Simulation summary

With r²SCAN+rVV10, we obtain for the (210) facet of orthorhombic P₂O₃F₄ (Pcca, no. 54) a surface energy σ of 0.12 J m-2.
With r²SCAN, we obtain for the (0001) surface of DyMn6GaGe5 (P-6m2) a surface energy σ of 1.25 J m-2.
With r²SCAN, we obtain for the (110) surface of Ga4GeS4 (Pa-3) a surface energy σ of 0.75 J m-2.
With r²SCAN, we obtain for the (113) facet of tetragonal TiGeSb (P4/nmm, no. 129) a surface energy σ of 1.12 J m-2.
With r²SCAN, we obtain for the (102) surface of MgCdZn2Se4 (I-42m) a surface energy σ of 0.43 J m-2.
Calculations on the (120) facet of monoclinic zinc indium telluride (Zn₅In₂Te₈) (P2, no. 3) with r²SCAN+rVV10 (remark: may be polar) yield a surface energy σ of 0.48 J m-2.
Calculations on the (10-1) facet of monoclinic barium nitride (BaN₂) (C2/c, no. 15) with r²SCAN yield a surface energy σ of 0.38 J m-2.
Calculations on the (100) facet of tetragonal hafnium molybdenum nitride (HfMoN₂) (P4/mmm, no. 123) with r²SCAN (remark: perhaps lowered by a distortion) yield a surface energy σ of 2.01 J m-2.
With r²SCAN, we obtain for the (10-11) surface of ScMn6Ge6 (P6/mmm) a surface energy σ of 1.47 J m-2.
With r²SCAN+rVV10, we obtain for the (001) facet of tetragonal intermetallic LaSnBi (P4/nmm, no. 129) a surface energy σ of 0.58 J m-2.
With r²SCAN, we obtain for the (100) surface of Rh2CuZn3 (Cmmm) a surface energy σ of 1.77 J m-2.
With r²SCAN+rVV10, we obtain for the (101) facet of monoclinic zirconium chloride (ZrCl₄) (P2/c, no. 13) a surface energy σ of 0.21 J m-2.
With r²SCAN, we obtain for the (110) surface of LiGaSi (F-43m) a surface energy σ of 1.06 J m-2.
Calculations on the (10-1) facet of monoclinic Al₁₁O₁₅N (Cm, no. 8) with r²SCAN+rVV10 (remark: may be polar) yield a surface energy σ of 2.11 J m-2.
With PBEsol, we obtain for the (110) facet of cubic magnesium rhodium antimonide (MgRhSb) (F-43m, no. 216) a surface energy σ of 1.08 J m-2.
Calculations on the (201) surface of ScHf4NbSi4 (P4/m) with r²SCAN yield a surface energy σ of 2.02 J m-2.